Computed values

crystal; case; functional; remark; ε(+1/0) − E_VBM, 4H-SiC [eV]
a Si vacancy with added 4 H near the interface of SiO2 on the polar faces of 4H-SiC; 0.7 Å into the 4H-SiC from interface 1, the Si face, (0001), of 4H-SiC against SiO2; r2SCAN; "one site in one model; one charge is only metastable; its depth differs with its charge; the same calculation in HSE06 missed its lab check"; -3.69